DFT results

a-InGaZnO₄ (cooling rate 3 K/ps), Zn atom (neighbours O at 2.01, 2.01, 2.05 and 2.12 Å; nearest metal Ga at 2.68 Å; 2.0 Å from the defect) at an O vacancy (charge +1; the missing O was bonded to 2 Ga and 1 Zn; nearest metals Ga at 1.8 Å, Zn at 2.0 Å, Ga at 2.6 Å, Ga at 3.0 Å and Zn at 3.5 Å) by DFT (r2SCAN) (remark: not checked against measurements; a learned potential made the glass; the isotropic part lacks core polarization; this form is never the stable one in HSE06) → isotropic ⁶⁷Zn hyperfine coupling 40.1 MHz, principal ⁶⁷Zn hyperfine value (smallest in size) 36.9 MHz, principal ⁶⁷Zn hyperfine value (middle in size) 37.6 MHz, principal ⁶⁷Zn hyperfine value (largest in size) 45.7 MHz